Computed values

At the rev-vdW-DF2//r²SCAN+rVV10 level, the etch step *Zn + *OH + HF(g) + NH3(g) → *Zn-F + H2O(g) + NH3(g) (HF turning OH into H2O, with NH3 as the proton's relay, with its F going to Zn) on amorphous InGaZnO4 with an OH coverage of 6.9 nm⁻² (periodic surface cell, 1.16 nm² in area) (remark: not checked against measurements; a better way to the gas may need less; a higher saddle may lie on the way; one patch of a glass that a learned potential made; the saddle covers only a later part of the step; the surface is metastable, as it has a lower form) shows a max_(i<j) (E_j − E_i) along the reaction path, including desorption of 1.94 eV.